{"formula": "cubic Ga8SbAs7", "sg": "F-43m", "case": "(110) facet", "xc": "DFT-r2SCAN", "γ_surf [J/m^2]": 0.7}
{"formula": "tetragonal LaZn11", "sg": "I41/amd", "case": "(112) facet", "xc": "DFT-r2SCAN", "γ_surf [J/m^2]": 1.2}
{"formula": "CaLaIr4Ga4", "sg": "P4/mmm", "case": "(001) surface", "xc": "DFT-r2SCAN", "γ_surf [J/m^2]": 1.0}
{"formula": "KPt4Ga4", "sg": "I422", "case": "(310) surface", "xc": "DFT-r2SCAN", "γ_surf [J/m^2]": 0.7}